First-principles data

Calculations on a 5-atom Mg nanocluster on the (101) face of α-cristobalite SiO₂ carrying 2.4 Me3SiO groups/nm² and 2.4 OH groups/nm² (lowest flat-lying form) with r²SCAN+rVV10 (remark: the flat form isn't level) yield a r_min(Mg-Mg) within the cluster of 3.22 Å, a d_min(H_surf) of 2.93 Å, a q_B(cluster) of 0.18 e, a net spin magnetization of the cluster by Hirshfeld partitioning of 0.0 μB and an energy to detach the cluster from the support with its shape held frozen (positive if bound) of 0.47 eV.
Calculations on cluster of 4 Mg atoms on Ir(111) (lowest flat-lying form) with r²SCAN+rVV10 yield a r_min(Mg-Mg) within the cluster of 3.05 Å, a d_min(Ir_surf) of 2.55 Å, a q_B(cluster) of 4.97 e, a net spin magnetization of the cluster by Hirshfeld partitioning of 0.0 μB and an energy to detach the cluster from the support with its shape held frozen (positive if bound) of 10.59 eV.